When the La-Y-Ga-Al compound LaYGaAl in F-43m, #216 is calculated with PET-OMAD-S (machine-learned potential), the ΔHf is -0.47 eV atom⁻¹.
We ran HSE06 hybrid DFT on the Nb-W-Pd compound NbWPd2 in Pmmm, #47 (remark: doubtful: it includes the strain energy of another functional's geometry) and found that its ΔHf is -0.13 eV atom⁻¹.
We ran HSE06 hybrid DFT on KLi2AsS4 in I-42m, #121 and found that its ΔHf is -0.96 eV atom⁻¹.
When ordered GaSb0.75P0.25 in P-43m, #215 is calculated with HSE06 hybrid DFT, the ΔHf is -0.26 eV atom⁻¹.
When TiPd5Zn in P4/mmm is calculated with DFT (PBEsol), the ΔHf is -0.46 eV atom⁻¹.
When Sr6SeTe5 in C2/m is calculated with HSE06 hybrid DFT, the ΔHf is -2.00 eV atom⁻¹.
When AgIBr6 in Fm-3m, #225 is calculated with DFT (PBEsol), the ΔHf is -0.18 eV atom⁻¹.
When Cd3In2GaSb3S3 in Cm, #8 is calculated with r2SCAN meta-GGA, the ΔHf is -0.48 eV atom⁻¹.
We ran LAK on Ga3AlSbAs3 in Pm (remark: doubtful: it includes the strain energy of another functional's geometry) and found that its ΔHf is -0.41 eV atom⁻¹.
We ran r²SCAN+D3(BJ)-ATM on HfTi2SiO8 in Cmm2, #35 and found that its ΔHf is -3.26 eV atom⁻¹.
We ran r²SCAN-L on the Rh-Cu-In compound Rh2CuIn3 in Cmmm, #65 and found that its ΔHf is -0.27 eV atom⁻¹.
When CsKSn2O3 in C2 is calculated with PBEsol+D3, the ΔHf is -1.60 eV atom⁻¹.